Computed values

We ran DFT (r2SCAN) on orthorhombic CdSiAs2 (space group Pca2_1, No. 29) and found that its net magnetic moment μ is 0.00 Bohr magnetons per atom.
When monoclinic Ag24As7PS32 (space group Cm, No. 8) is calculated with r2SCANh, the net magnetic moment μ is 0.00 Bohr magnetons per atom.
When monoclinic GaCuSi2P4 (space group Pc, No. 7) is calculated with DFT (r2SCAN), the net magnetic moment μ is 0.00 Bohr magnetons per atom.
When orthorhombic GaCoGe (space group Pnma, No. 62) is calculated with DFT (r2SCAN), the net magnetic moment μ is 0.00 Bohr magnetons per atom.
We ran r2SCAN+rVV10 on monoclinic MgSe (space group P2/m, No. 10) and found that its net magnetic moment μ is 0.00 Bohr magnetons per atom.
When Cu2Ni2VW3O16 (space group P2) is calculated with DFT (r2SCAN) (remark: the magnetic order is undecided), the net magnetic moment μ is 0.00 Bohr magnetons per atom.
When monoclinic FeGa7BAs9O36 (space group C2, No. 5) is calculated with DFT (r2SCAN) (remark: the magnetic order is undecided), the net magnetic moment μ is 0.09 Bohr magnetons per atom.
When rhombohedral PdZnO3 (space group R-3, No. 148) is calculated with DFT (r2SCAN), the net magnetic moment μ is 0.00 Bohr magnetons per atom.
When tetragonal Cu2LiPSe4 (space group I-4, No. 82) is calculated with DFT-PBEsol, the net magnetic moment μ is 0.00 Bohr magnetons per atom.
We ran r2SCAN+rVV10 on CsHf8N10 (space group P21/m) and found that its net magnetic moment μ is 0.00 Bohr magnetons per atom.
When trigonal In2N (space group P-3m1, No. 164) is calculated with r2SCAN+rVV10, the net magnetic moment μ is 0.00 Bohr magnetons per atom.
When hexagonal Ag3Be6O9B (space group P-62m, No. 189) is calculated with hybrid DFT (HSE06), the net magnetic moment μ is 0.00 Bohr magnetons per atom.
We ran DFT (r2SCAN) on orthorhombic VSb (space group Cmcm, No. 63) and found that its net magnetic moment μ is 0.00 Bohr magnetons per atom.
When orthorhombic WVKCs4O4F8 (space group Pmm2, No. 25) is calculated with DFT (r2SCAN), the net magnetic moment μ is 0.00 Bohr magnetons per atom.
We ran DFT (r2SCAN) on tetragonal Ag35La (space group P4/mmm, No. 123) and found that its net magnetic moment μ is 0.00 Bohr magnetons per atom.
We ran DFT (r2SCAN) on Zr5CTe3 (space group Pnma) and found that its net magnetic moment μ is 0.00 Bohr magnetons per atom.
We ran DFT (r2SCAN) on triclinic Hf6PaGdO16 (space group P1, No. 1) (remark: the magnetic order is undecided) and found that its net magnetic moment μ is 0.29 Bohr magnetons per atom.
We ran hybrid DFT (HSE06) on cubic Zr2Ac2O7 (space group Fd-3m, No. 227) and found that its net magnetic moment μ is 0.00 Bohr magnetons per atom.
When tetragonal Be23Zn8GeTe32 (space group P-42m, No. 111) is calculated with r2SCANh, the net magnetic moment μ is 0.00 Bohr magnetons per atom.
When tetragonal InLaSb (space group P4/nmm, No. 129) is calculated with r2SCAN+rVV10, the net magnetic moment μ is 0.00 Bohr magnetons per atom.
We ran r2SCAN-L on Ru4GaAl4Ge (space group Pmma) and found that its net magnetic moment μ is 0.00 Bohr magnetons per atom.
We ran DFT (r2SCAN) on hexagonal FeNbSb (space group P-62m, No. 189) and found that its net magnetic moment μ is 0.00 Bohr magnetons per atom.
We ran r2SCAN+U on trigonal Mn2Co4Cu3KO12 (space group P321, No. 150) (remark: the magnetic order is undecided) and found that its net magnetic moment μ is 0.27 Bohr magnetons per atom.
When trigonal Ca5Cd4O9HF (space group P-3m1, No. 164) is calculated with HSE06+D3, the net magnetic moment μ is 0.00 Bohr magnetons per atom.
We ran r2SCAN+U on NiSiF6 (space group R-3) (remark: the magnetic order is undecided) and found that its net magnetic moment μ is 0.25 Bohr magnetons per atom.
When orthorhombic Zn9O9HF (space group Pnma, No. 62) is calculated with HSE06+D3, the net magnetic moment μ is 0.00 Bohr magnetons per atom.
We ran DFT (r2SCAN) on orthorhombic Sr8O9 (space group Pmma, No. 51) and found that its net magnetic moment μ is 0.00 Bohr magnetons per atom.
When Co2ZnB2 (space group Cmmm) is calculated with DFT (r2SCAN), the net magnetic moment μ is 0.00 Bohr magnetons per atom.
When orthorhombic MgBaSe2 (space group Pnma, No. 62) is calculated with r2SCAN+rVV10, the net magnetic moment μ is 0.00 Bohr magnetons per atom.
When triclinic PtSbI (space group P-1, No. 2) is calculated with r2SCAN+rVV10, the net magnetic moment μ is 0.00 Bohr magnetons per atom.
When ZrTiZn4 (space group F-43m) is calculated with DFT (r2SCAN), the net magnetic moment μ is 0.42 Bohr magnetons per atom.
We ran DFT (r2SCAN) on BaLa3Sb3 (space group R3c) (remark: the magnetic order is undecided) and found that its net magnetic moment μ is 0.16 Bohr magnetons per atom.